{"compound": "Rh2Sn", "space_group": "Pnma", "method": "r²SCAN", "calculated band gap [eV]": 0.0}
{"compound": "In₂GaAlSb₄", "space_group": "P3m1, trigonal", "system": "biaxially strained by +2.4% in the (0001) plane, cell otherwise fixed", "method": "DFT-LDA", "calculated band gap [eV]": 0.0}
{"compound": "TaNb₂VN₄", "space_group": "R3m, rhombohedral", "method": "GGA-PBEsol", "calculated band gap [eV]": 0.0}
{"compound": "HfMoN₂", "space_group": "P3̄m1, trigonal", "system": "+0.8% equibiaxial strain in (112̄0)", "method": "GGA-PBE", "calculated band gap [eV]": 0.0}
{"compound": "W₂MoO₉", "space_group": "Cmmm, orthorhombic", "method": "HSE06@PBE", "calculated band gap [eV]": 1.8}
{"compound": "wurtzite GaN", "method": "HSEsol", "calculated band gap [eV]": 3.2, "measured": "band gap 3.5 eV (hexagonal, 0 K)"}
{"compound": "Cs2HgO2", "space_group": "I4/mmm", "system": "-2% biaxial strain in the (001) plane", "method": "SCAN", "calculated band gap [eV]": 2.5}
{"compound": "NbN", "space_group": "I4₁md, tetragonal", "method": "r²SCAN", "calculated band gap [eV]": 0.5, "measured": "NbN (δ, cubic, Fm-3m): band gap 0 eV (a metal, no gap)"}